| formula | space group | case | theory | remark | Q with thermal equilibrium vacancies (Ru-rich limit) [eV] | Q with thermal equilibrium vacancies (Al-rich limit) [eV] |
|---|---|---|---|---|---|---|
| tetragonal Al3Ru2 | I4/mmm, tetragonal | sodium diffusion via vacancies, Ru-site species + V_Ru pair, chemical-potential range cut off by elemental precipitation or spontaneous vacancies, stability against other compounds not imposed | PBEsol on r2SCAN geometries | the same calculation in r2SCAN missed its lab check; an upper bound; diffusion in real samples may be far faster | 5.05 | 3.37 |